Computed values

compound, symmetry, case, functional, remark, result
amorphous SiO2 of low density, -, "reaction Si-O + NH3 → Si-NH2 + H-O of one molecule with one Si-O bond, at one 1.61 Å bond picked as typical, with the attacked Si bonded to 4 O, and the leaving O to 2 Si at an angle of 146° to the bond", r2SCAN+rVV10, "barely checked against measurements; the glass is a bond-switching model; probably about 0.2 eV too low, to judge by coupled cluster on molecules", transition state energy E_TS (referenced to the free gas and pristine glass) 1.66 eV
gaseous IrCp(PF3), -, name: (cyclopentadienyl)(trifluorophosphine)iridium, binary-encounter-Bethe (BEB) theory on G0W0 levels//ωB97X-D3(BJ), not checked against measurements; a ground state's spin is unsure, total ionization cross section at an incident electron energy of 50 eV 23.3 Å²; total ionization cross section at an incident electron energy of 70 eV 24.9 Å²; total ionization cross section at an incident electron energy of 100 eV 24.6 Å²; total ionization cross section at an incident electron energy of 200 eV 20.2 Å²; total ionization cross section at an incident electron energy of 500 eV 12.2 Å²; total ionization cross section at an incident electron energy of 1000 eV 7.50 Å²
isolated Co adatom on clean wurtzite ZnO(10-10), -, -, HSE06//r2SCAN+rVV10, the same calculation in r2SCAN+rVV10 missed its lab check on barriers; functionals disagree on its spin, hopping diffusion barrier E_hop along the lowest-barrier direction 0.496 eV; hopping barrier in the direction with the second-lowest diffusion barrier 1.335 eV
bulk SrF2, Fm-3m, etch reaction SrF2(s) + 2 CF3COOH(g) → Sr(CF3COO)2(g) + 2 HF(g), rev-vdW-DF2//r2SCAN+rVV10, only r2SCAN+rVV10 has a lab check's verdict, ΔE_rxn per atom removed (overall reaction) 3.24 eV
hexagonal La2O3, P-3m1, "Co on La's site, charge -2, spin 1, about C1 symmetry, nucleus: La with 7 O at 2.37 to 2.71 Å and 1 Co at 3.10 Å, 3.1 Å from the atom with the most spin", DD-PBE0 on HSE06 geometries, -, Voronoi spin population of the atom -0.012 electrons
Ga2O3 in the amorphous phase, -, "Ga atom (bonded to 5 O; 3.58 Å from the defect) at an O vacancy with one H 2.9 Å away (charge -1; as H on metal; the missing O was bonded to 3 Ga; the metals nearest to the vacant site are Ga at 1.3 Å, Ga at 1.6 Å, Ga at 2.6 Å, Ga at 3.5 Å and Ga at 3.5 Å)", HSE06 on r2SCAN geometries, such values missed their lab check; a learned potential made the glass; metals trap two of the electrons, gallium-71 quadrupolar coupling C_Q -11.6 MHz
bixbyite indium oxide, No. 206, "(Ti_{In}–V_{In}) defect complex, In sites with 6 O ligands, mean bond length 2.18 Å, and 6 O ligands, mean bond length 2.19 Å, net spin moment 2 μB when the charge is +2 and 1 μB when it is +1", r2SCAN meta-GGA, the same atoms are lower as another defect; one charge would lose its carrier to a band; the host also self-traps holes; such energies were too low in their lab check, "vertical optical ionization energy, hole to the valence band, initial charge state +2 0.60 eV"
amorphous indium-zinc oxide (1:3 In:Zn), -, "O atom (of a hydroxyl; neighbours Zn at 2.07 Å (which has 4 O), In at 2.22 Å (6 O), In at 2.35 Å (6 O); H at 0.974 Å; 0.97 Å from the defect) at interstitial H (charge +1; as a hydroxyl; nearest metals Zn at 2.4 Å, In at 2.5 Å, Zn at 2.5 Å, In at 2.6 Å and Zn at 3.0 Å), 1 eV broadening, energies calibrated against the measured ZnO peak", r2SCAN with half a core hole, not checked against measurements; a learned potential made the glass, O K-edge XAS peak cross-section (1st of 2 peaks) 1.25 Mb; O K-edge absorption cross section at the 2nd of 2 peaks 1.25 Mb